Computed values

We ran DFT-PBEsol on a (010)-oriented surface of double perovskite TiNd₂MgO₆ (5.6 Å thin film) and found that its surface energy σ is 1.1 J m-2.